According to r2SCAN+rVV10, H2 adsorbed on a full inhibitor layer of trimethoxy(propyl)silane (bound by Si(nPr)(OMe)3 + H* → SiC5H13O2* + CH4O; 2.0 per nm²) on amorphous TiO₂ with 4.1 OH per 100 Å² of surface (1.46 nm² cell) (remark: one patch of a glass that a learned potential made) has a minimum H(molecule)–Ti(surface) distance of 2.49 angstrom and a net Bader charge on the adsorbed molecule of 0.01 e. At the r2SCAN+rVV10 level, tetrakis(dimethylamido)zirconium adsorbed on a full inhibitor layer of acetylacetone (enol) (bound by Hacac → C5H7O2* + ½ H2; 3.4 per nm²), less one molecule per cell, on bare TiN(100) slab (1.78 nm² cell) shows a minimum H(molecule)–Ti(surface) distance of 2.40 angstrom, a height of the precursor's Zr relative to the undisturbed layer's topmost non-H atom of 1.8 angstrom and a net Bader charge on the adsorbed molecule of 0.02 e.